Compound, Symmetry, System, Method, Remark, Result
ThSe2Cl2, C2/m, -, r2SCAN+D3(BJ), -, average volume per atom 29.6 Å³/atom
CaPd2PSi, I4mm, -, HSE06, -, DOS near E_F (about ±0.2 eV) 0.320 states/eV per atom
K2Li2SnTe4, Fmm2, +3.6% biaxial strain in the (001) plane, PBEsol, -, minimum optical phonon frequency ω_min at the Γ point (imaginary modes negative) 41.11 cm^-1
SnPt2S2Se4, C2, -, PET-OMat-S+D3(BJ) (machine-learned potential), doubtful: it relaxed to a cell whose proportions differ from the given one's by over 8%; without LO-TO splitting, highest phonon wavenumber at q = 0 (without LO–TO splitting) 312 cm^-1